Calculated properties

Within HSE06, a Pt3Ni(110) slab in #47 (4.4 Å thick film) is found to have a theoretical energy band gap of 0.00 eV.